Computed values

Compound & Symmetry & Case & Theory & Result & experimental value \\
\hline
Rb$_{2}$Ba$_{9}$O$_{9}$ & I4/mmm, #139 & - & r2SCAN meta-GGA & density 4.94 g/cm³; energy above competing phases 61 meV/atom; cohesive energy 4.69 eV/atom; states at Fermi level 0.08 per eV per atom & - \\
Lu$_{2}$MnPt$_{2}$ & Immm, #71 & - & r2SCAN meta-GGA & density 13.26 g/cm³; energy above competing phases 41 meV/atom; cohesive energy 5.71 eV/atom; states at Fermi level 0.51 per eV per atom & - \\
SrZnSbH & P4/nmm, #129 & - & r2SCAN meta-GGA & density 5.33 g/cm³; energy above competing phases 94 meV/atom; cohesive energy 2.69 eV/atom; states at Fermi level 0.02 per eV per atom & - \\
Ca$_{2}$FeAlO$_{5}$ (tetracalcium aluminoferrite) & P1, #1 & - & r2SCAN meta-GGA & density 3.79 g/cm³; cohesive energy 5.81 eV/atom & Ca2FeAlO5 (Ima2): density = 3.77 g/cm³ \\
ReCoP & Pnma, #62 & spin-unpolarized & r2SCAN meta-GGA & density 13.13 g/cm³; cohesive energy 5.50 eV/atom; states at Fermi level 0.85 per eV per atom & - \\
Cu$_{2}$Fe$_{3}$O$_{5}$ & C2/m, #12 & - & r2SCAN+U & density 5.57 g/cm³; energy above competing phases 91 meV/atom; states at Fermi level 0.18 per eV per atom & - \\
La$_{3}$Ti$_{4}$O$_{12}$ & Pm, #6 & - & GGA-PBE & density 5.54 g/cm³; energy above competing phases 24 meV/atom; cohesive energy 7.00 eV/atom; states at Fermi level 0.28 per eV per atom & - \\
CsLaO$_{2}$ & P6$_{3}$/mmc, #194 & - & GGA-PBE & density 5.86 g/cm³; cohesive energy 5.35 eV/atom & - \\